## Fe12O13 (P1), for T = 300 K
r²SCAN+U results
100 × F_cubic/F_harmonic at classical thermal displacements: 19
percent 4-phonon contribution to τ⁻¹ of heat-carrying phonons: 5

## Ba3CaPdO6 (R-3c), for T = 300 K
r²SCAN results
100 × F_cubic/F_harmonic at classical thermal displacements: 16
percent 4-phonon contribution to τ⁻¹ of heat-carrying phonons: 4
percentage of lattice thermal conductivity from wave-like tunnelling: 6

## MgSi2B12 (Pnma), at 300 K
r²SCAN results
100 × F_cubic/F_harmonic at classical thermal displacements: 12
percent 4-phonon contribution to τ⁻¹ of heat-carrying phonons: 6
percentage of lattice thermal conductivity from wave-like tunnelling: 2

## La2ZnTi2O8 (P-4m2), for T = 600 K
r²SCAN results
100 × F_cubic/F_harmonic at classical thermal displacements: 21
percent 4-phonon contribution to τ⁻¹ of heat-carrying phonons: 12
percentage of lattice thermal conductivity from wave-like tunnelling: 21

## Ti2Ge3Si (Pmma), for T = 600 K
r²SCAN results
100 × F_cubic/F_harmonic at classical thermal displacements: 22
percent 4-phonon contribution to τ⁻¹ of heat-carrying phonons: 8
percentage of lattice thermal conductivity from wave-like tunnelling: 4

## betaII-Li2FeSiO4, for T = 300 K
r²SCAN+U results
100 × F_cubic/F_harmonic at classical thermal displacements: 16
percent 4-phonon contribution to τ⁻¹ of heat-carrying phonons: 6
percentage of lattice thermal conductivity from wave-like tunnelling: 3

## MgZnHfO4 (Imma), for T = 600 K
r²SCAN results
100 × F_cubic/F_harmonic at classical thermal displacements: 24
percent 4-phonon contribution to τ⁻¹ of heat-carrying phonons: 9
percentage of lattice thermal conductivity from wave-like tunnelling: 10

## AgTaWO6 (R3), for T = 300 K
r²SCAN results
100 × F_cubic/F_harmonic at classical thermal displacements: 15
percent 4-phonon contribution to τ⁻¹ of heat-carrying phonons: 10
percentage of lattice thermal conductivity from wave-like tunnelling: 11

## AgAl5Se8 (P-42m), for T = 600 K
r²SCAN+rVV10 results
100 × F_cubic/F_harmonic at classical thermal displacements: 25
percent 4-phonon contribution to τ⁻¹ of heat-carrying phonons: 27
percentage of lattice thermal conductivity from wave-like tunnelling: 17

## Cu3Au-type VPt3, for T = 300 K
r²SCAN results
100 × F_cubic/F_harmonic at classical thermal displacements: 16
percent 4-phonon contribution to τ⁻¹ of heat-carrying phonons: 7
percentage of lattice thermal conductivity from wave-like tunnelling: 2

## half-Heusler ThPtSn, for T = 300 K
r²SCAN results
100 × F_cubic/F_harmonic at classical thermal displacements: 14
percent 4-phonon contribution to τ⁻¹ of heat-carrying phonons: 10
percentage of lattice thermal conductivity from wave-like tunnelling: 2

## Li3FeN2 (Ibam), at 300 K
r²SCAN results
100 × F_cubic/F_harmonic at classical thermal displacements: 18
percent 4-phonon contribution to τ⁻¹ of heat-carrying phonons: 7
percentage of lattice thermal conductivity from wave-like tunnelling: 5